Calculated properties

LDA run on Y2CoGa8 (space group P4/mmm), biaxial ε∥ = +1.6%, (110) plane finished: length of lattice vector a = 4.138 Å, c-axis lattice parameter = 11.03 Å, crystallographic density Dx = 6.985 g/cm3, ⟨dNN⟩ = 2.680 Å, d_min(Co–first shell) = 2.429 Å, longest Co bond length in the first coordination shell = 2.429 Å; vs experiment: unstrained Y2CoGa8 (Ho2CoGa8 type, P4/mmm): a = 4.226, c = 11.04 Å
PBE0 run on KMnH3 (space group Pm-3m), on the lattice of RbMnH3 finished: net magnetization = 0.00 μB/atom
LDA run on InAu7O4 (space group C2/m), biaxial ε∥ = +3%, (100) plane finished: theoretical Eg^dir = 0.615 eV
PBE run on Mn2AlB2 MAB phase (space group Cmmm), -0.8% uniaxial strain along [100] finished: net magnetization = 0.16 μB/atom